{"compound": "Mo2Fe2SiAs", "space_group": "Pmc2_1", "method": "DFT (r2SCAN)", "shear modulus [GPa]": 68, "Young's modulus [GPa]": 180}
{"compound": "MgTi3O6", "space_group": "R-3", "method": "r2SCAN+U", "shear modulus [GPa]": 90, "Young's modulus [GPa]": 225}
{"compound": "Ca4Y2Mn3Al9", "space_group": "P-3m1", "method": "DFT (r2SCAN)", "shear modulus [GPa]": 49, "Young's modulus [GPa]": 116}
{"compound": "SrFe8Sc4V2O24", "space_group": "P-3m1", "method": "r2SCAN+U", "shear modulus [GPa]": 61, "Young's modulus [GPa]": 163}
{"compound": "GaGe14As", "space_group": "F-43m", "method": "DFT (r2SCAN)", "shear modulus [GPa]": 48, "Young's modulus [GPa]": 117}
{"compound": "Al2IrO6", "space_group": "P-31c", "method": "DFT (r2SCAN)", "shear modulus [GPa]": 125, "Young's modulus [GPa]": 315}
{"compound": "Fr4SnTe4", "space_group": "P-43n", "method": "r2SCAN+rVV10", "shear modulus [GPa]": 4, "Young's modulus [GPa]": 10}
{"compound": "Mg3TiO4", "space_group": "P-3m1", "method": "r2SCAN+U", "shear modulus [GPa]": 122, "Young's modulus [GPa]": 294}